Simulation summary

tetragonal Mn2CoInN (manganese cobalt indium nitride) (P4/mmm) | SCAN | net magnetization: 1.54 μB per atom
Sc2PdAg (Fm-3m) | WC | mean atomic volume: 18.4 Å³ per atom